Calculated properties

Calculations on the gas-phase dissociation TiCl3(NEtMe) → TiCl2(NEtMe) + Cl with r2SCAN-D4//ωB97X-D3(BJ) (remark: not checked against measurements) yield a ΔE_diss(0 K) of 4.41 eV.
With r2SCAN-D4//ωB97X-D3(BJ), we obtain for the gas-phase dissociation CF3CO → CF3C + O (parent molecule: trifluoroacetyl radical) (remark: not checked against measurements) a ΔE_diss(0 K) of 8.20 eV.
Calculations on the gas-phase dissociation Mg(EtCp)2 → Mg(EtCp) + EtCp with PBE0-D3(BJ)//ωB97X-D3(BJ) (remark: not checked against measurements) yield a ΔE_diss(0 K) of 3.29 eV.
Calculations on the gas-phase dissociation MoHCl3 → MoCl3 + H with CCSD(T)//ωB97X-D3(BJ) (remark: not checked against measurements) yield a ΔE_diss(0 K) of 2.40 eV.
With r2SCAN-D4//ωB97X-D3(BJ), we obtain for F atom loss from gaseous C₂F₃ to form CF₂C (parent molecule: trifluorovinyl radical) (remark: not checked against measurements) a ΔE_diss(0 K) of 4.91 eV.
Calculations on vapor-phase Te(CF₃) splitting into one tellurium atom and CF₃ with CCSD(T)//ωB97X-D3(BJ) (remark: not checked against measurements) yield a ΔE_diss(0 K) of 2.11 eV.
With B2GP-PLYP-D3(BJ)//ωB97X-D3(BJ), we obtain for the gas-phase dissociation BuPO3H2 → CH2CH2P(O)(OH)2 + C2H5 (parent molecule: butylphosphonic acid) (remark: not checked against measurements) a ΔE_diss(0 K) of 3.64 eV.
Calculations on the gas-phase dissociation ZrCl3(OPh) → ZrCl2(OPh) + Cl with ωB97M-V//ωB97X-D3(BJ) (remark: not checked against measurements) yield a ΔE_diss(0 K) of 4.95 eV.